Computed values

| Compound | Symmetry | Method | Lowest zone-center optical phonon frequency (MLIP, imaginary shown as negative) [1/cm] | Maximum phonon frequency at Γ from a machine-learned interatomic potential (no NAC) [1/cm] | Minimum phonon frequency over cell-doubling q-points with a machine-learned interatomic potential (negative values denote imaginary frequencies) [1/cm] | Most negative phonon frequency (MLIP, 0 if no imaginary modes) [1/cm] | MLIP maximum phonon frequency [1/cm] | MLIP-predicted mean phonon wavenumber [1/cm] |
|---|---|---|---|---|---|---|---|---|
| BaAlSn3 | I4mm | PET-MAD, harmonic, on a structure that the potential relaxed and DFT didn't | 45 | 250 | 20 | 0 | 253 | 102 |